According to r2SCAN with semicore states, an O atom (bonded to 2 In, 1 Ga and 1 Zn at 2.02 to 2.16 Å) in amorphous-phase InGaZnO₄ (quenched, defect-free, sample ID 6) (remark: such values missed their lab check; a learned potential made the glass) has a ¹⁷O QCC (C_Q) of -3.03 MHz.